DFT results

[WC] PtNiGe2 (Pmn21), (100) surface, 3.6 Å film (remark: doubtful: it includes the strain energy of another functional's geometry): surface energy σ = 1.14 J m-2